Calculated properties

an isolated pair of neutral Sc and Co atoms, lowest electronic state found, relative to the separate atoms | scalar-relativistic r2SCAN (remark: not checked against measurements) | interaction energy (0.2 Å apart) 10566.7 eV | interaction energy (0.25 Å apart) 6488.3 eV | interaction energy (0.3 Å apart) 4154.4 eV | interaction energy (0.35 Å apart) 2787.9 eV | interaction energy (0.4 Å apart) 1959.2 eV | interaction energy (0.45 Å apart) 1429.2 eV